Calculated properties

Formula & System & Method & Remark & Initial-state C 1s binding-energy shift from the perfect crystal (mean over 2 atoms 2.6 Å from the defect's centre) [eV] & Initial-state C 1s binding-energy shift from the perfect crystal (mean over 2 atoms 2.8 Å from the defect's centre) [eV] & Initial-state C 1s binding-energy shift from the perfect crystal (mean over 2 atoms 3.0 Å from the defect's centre, the lower in value of 2 sorts there) [eV] & Initial-state C 1s binding-energy shift from the perfect crystal (mean over 3 atoms 3.0 Å from the defect's centre, the higher in value of 2 sorts there) [eV] & Initial-state C 1s binding-energy shift from the perfect crystal (one atom 3.4 Å from the defect's centre) [eV] \\
\hline
diamond (C) & As at a substitutional site next to O at a substitutional site, defect charge of +1 & DFT (r2SCAN) & such values missed their lab check & 0.91 & 1.02 & 0.72 & 0.81 & 0.81 \\